First-principles data

Crystal; Symmetry; Theory; Shear modulus (Hill average) [GPa]; Young's modulus (Hill average) [GPa]; Elastic constant C11 [GPa]; Elastic constant C12 [GPa]; Elastic constant C13 [GPa]
tetragonal Ba2MgSe2F2; P-4m2; r2SCAN; 26.03; 66.43; 95.43; 21.50; 36.93